formula & space group & case & theory & result \\
\hline
C$_2$H$_{12}$N$_{12}$O$_4$ & C2/c & at 1 GPa & DD-r2SCANH & calculated band gap E$_g$ 4.92 eV \\
CdMgSTe & I$\bar{4}$m2 & - & r²SCAN & ρ 5.269 g/cm3; average nearest-neighbour interatomic distance 2.666 Å; a 5.730 Å; lattice parameter c 11.38 Å; avg. NN distance at the Mg site (6 neighbors) 2.868 Å \\